First-principles data

## W substituted on the Cu sublattice at the Al-terminated θ-CuAl₂(001) ‖ N-terminated WC-type TaN(0001) coincidence interface, optimal segregation site, A = 1.08 nm² per solute, coincidence lattice of 3:15 surface meshes, azimuthal rotation 15°, TaN strained by 0.1% and -3.7%
r²SCAN results
remark: an idealized interface, with no sites tried inside the TaN
shortest W-Al distance from the solute: 2.58 Å
shortest W-Cu distance from the solute: 2.59 Å
shortest W-N distance from the solute: 3.40 Å
Bader charge of the W solute: -2.02 e
Voronoi volume of the W solute: 14.6 Å³